SC16 gallium arsenide by PBEsol => lattice constant a 6.929 Å, density 5.775 g/cm³, mean distance to the nearest neighbour 2.426 Å, shortest distance from As to its first shell of neighbours 2.426 Å, longest distance from As to its first shell of neighbours 2.498 Å [lab value: GaAs (cubic, F-43m): density 5.32 g/cm³ (298 K)]
ordered Sn0.5Ge0.5Te (Cm, no. 8), +1.2% shear strain between [001] and [010] by PW91 => energy relative to the unstrained cell 0.425 meV/atom, shear stress 0.370 GPa